r²SCAN+rVV10//rev-vdW-DF2 gives Zn(C2H5)F adsorbed on W(110) (remark: the same calculation in rev-vdW-DF2 missed its lab check on binding energies; an adsorbate has partly split) a harmonic ΔG_ads at 200 °C, 10 Pa of -1.23 eV, a harmonic ΔG_ads at 300 °C, 10 Pa of -0.99 eV and a harmonic ΔG_ads at 400 °C, 10 Pa of -0.76 eV. HSE06-D3(BJ)//r²SCAN+rVV10 predicts that the reaction O-H* + O-Sn(NMe2)3* → (O)2Sn(NMe2)2* + HNMe2 (later ligand exchange; following O-H* + Sn(NMe2)4 → O-Sn(NMe2)3* + HNMe2; the grafted Sn is bonded to one O and one OH of the surface) on OH-covered wurtzite ZnO(0001) with 5.6 bridging OH groups per nm² (periodic surface cell, 1.08 nm²) (remark: r2SCAN+rVV10 missed its lab check on barriers; the polar slab has an unscreened field) has an activation energy of 0.51 eV, a reverse barrier from the adsorbed products of 0.84 eV and an overall reaction barrier, maximum energy rise from any state to a subsequent state, including product desorption of 0.81 eV. B2GP-PLYP-D3(BJ)//ωB97X-D3(BJ) gives gaseous NbFCl4 (name: tetrachlorofluoroniobium) (remark: not checked against measurements) a vertical IP of 11.39 eV, an adiabatic IP of 10.39 eV, a vertical EA of 2.36 eV, an electron affinity E(optimized neutral) − E(optimized anion) of 3.08 eV and a VDE of the anion of 3.33 eV. rev-vdW-DF2 gives solid Mo(C5H5)(CF3)(CO)3 (CF3 has SMILES F[C-](F)F) (molecular crystal, space group P1, 1 formula unit per primitive cell) (remark: this method missed its lab check on differences between like compounds; probably too high, as the crystal has no thermal expansion or disorder) an entropy change from crystal to vapour at 298 K and a pressure of 1 bar of 204 J/(mol K). rev-vdW-DF2//r²SCAN+rVV10 gives an inhibitor layer of acetylacetone (enol) (bound by Hacac → C5H7O2* + ½ H2) on pristine Pt(111) (simulation cell cross-section 1.67 nm²) (remark: r2SCAN+rVV10 missed its lab check on layers' densities and losses; the first product reacted further) a saturation coverage, until sites run out or further molecules gain over 0.9 eV less than the first of 2.4 molecules per nm². HSE06+rVV10 on r²SCAN+rVV10 geometries gives one Rh atom on free-standing monolayer 1H-WS2 with two neighbouring S vacancies in the upper face (where it lands from above, in a periodic sheet of 79 atoms) an ε_HOMO relative to E_vac on the atom's side of -5.88 eV and a bottom empty electronic level, measured from the vacuum level on the side where the atom sits of -4.35 eV. HSE06 predicts that a-InGaZnO (In:Ga:Zn = 3:1:2) with one O atom replaced by F (on a threefold O site with In neighbors at 2.03, 2.05 and 2.08 Å in the pristine host, Fermi energy at the conduction band edge, with respect to ½F2 and ½O2) (remark: a learned potential made the glass; not checked against measurements; one site in one model) has a formation energy of the defect in the +1 charge state of -0.85 eV and a formation energy of the defect in the -1 charge state of 0.94 eV. vdW-DF2 predicts that GaF3 adsorbed on bare Cu(111) (coverage 1.14 per nm², intact) (remark: the same calculation in r2SCAN+rVV10 missed its lab check) has an adsorption energy, negative when adsorption is favourable of -1.25 eV.